| Formula | Case | Method | Remark | Shift of the vacuum level by the adsorbate (relative to the adsorbate-free surface) [eV] |
|---|---|---|---|---|
| amorphous SiO2 with 4.1 Si-CH3 per nm² | intact adsorbed Hf(NEtMe)4, coverage 0.69 per nm² | r2SCAN on r2SCAN+rVV10 geometries | one small patch, and a learned potential made the glass | 0.11 |